First-principles data

Calculations on an intermediate of the gas-phase ligand exchange Co(acac)2 + BCl3 → Co(acac)Cl + BCl2OC(CH3)(CHC(CH3)(O)) (quartet, with both the old and the new bonds; acac: acetylacetonate) with r2SCAN-D4//ωB97X-D3(BJ) (remark: not checked against measurements) yield a relative enthalpy at 298 K (vs. separated reactants) of -78.4 kJ/mol.